PBEsol on rescaled r2SCAN geometries gives the bound B–vacancy pair, with the vacancy on the Al site, in NbAl3 (I4/mmm) (the lowest of the inequivalent Al sites, B next to 4 Nb and 8 Al, including the vacancy's formation, B taken from B2H6 with release of H2, removed Al referred to the pure element) (remark: not checked against measurements) a solution energy E_sol excluding zero-point energy of 1.87 eV and an E_sol incl. r2SCAN ZPE of 1.48 eV. DFT-r2SCAN gives Ta substituting for Si at the coincidence interface of tetragonal MoSi2(110) with Ti-terminated TiN(111) (most stable site, one solute atom per 0.71 nm², matched at 4:9 surface cells, rotated by 0.1°, TiN strained by 0.9% and 0.6%) (remark: an idealized interface, with no sites tried inside the TiN) a nearest Mo neighbor distance of the Ta solute of 2.63 Å, a nearest Si neighbor distance of the Ta solute of 2.65 Å, a nearest Ti neighbor distance of the Ta solute of 2.81 Å, a nearest N neighbor distance of the Ta solute of 3.61 Å, a Q_Bader(Ta solute) of 0.47 e and a m_Hirshfeld of the Ta solute of 0.00 Bohr magnetons. RPBE//r2SCAN+rVV10 gives the reaction Ca* + 2 HCl(g) + 2 pyridine(g) → Ca vacancy holding 2 H + CaCl2(py)2(g) (py = pyridine) at a top Ca atom (originally bonded to 5 O) on clean CaO(100) surface (1.37 nm² cell) (remark: not checked against measurements) a ΔE_rxn per atom removed (overall reaction) of -2.08 eV. DFT-r2SCAN gives Mg on Ti's site next to interstitial H in tetragonal SrTiO3 (I4/mcm) (charge -1) an O Bader charge (one atom, 1.3 Å from the defect center) of -1.40 e, an O Bader charge (one atom, 1.7 Å from the defect center) of -1.34 e, a ⟨q_Bader⟩ over 2 O atoms at 2.2 Å from the defect centre of -1.33 e, an O Bader charge (one atom, 2.6 Å from the defect center) of -1.34 e, an O Bader charge (one atom, 2.8 Å from the defect center) of -1.34 e and a ⟨q_Bader⟩ over 2 Sr atoms at 2.9 Å from the defect centre of 1.61 e.